DFT results

Zr4CSb2N (space group P-3m1); r²SCAN; unscreened intraband plasma energy: 3.93 eV; minimum unscreened ħω_p over polarizations: 3.41 eV; lowest plasmon energy ħω_pl: 17.79 eV; LSPR quality factor −ε′/ε″ (λ = 633 nm): 0.10; absorptance averaged over the solar spectrum in the opaque limit: 44 %; light transmittance τv of a 10 nm layer: 31 %
C11H8FNO (space group P-1); r2SCAN+rVV10; effective hole mass parallel to a: 1.4 m0; hole effective mass at 12° from the b axis: 41 m0
InZnAg (space group P4/nmm); r²SCAN; volume-normalised absorption cross-section of a small spherical particle in water over 400–700 nm: 6.7 μm²/μm³; volume-normalised absorption cross-section of a small spherical particle in water over 700–1350 nm: 2.2 μm²/μm³
Ni2Mg3Ca (space group P6/mmm); r²SCAN; reflectivity at 450 nm: 66 %; reflectivity at 550 nm: 61 %; reflectivity at 633 nm: 58 %; reflectivity at 650 nm: 58 %